DFT results

Compound	Case	Functional	Remark	Initial-state As 3d binding-energy shift from the perfect crystal (mean over 4 atoms 2.4 Å from the defect's centre) [eV]
zincblende GaAs	Ga-site Zn, q = -1	DFT-r2SCAN	such values missed their lab check; one k-point can split like atoms by about 0.3 eV	-0.55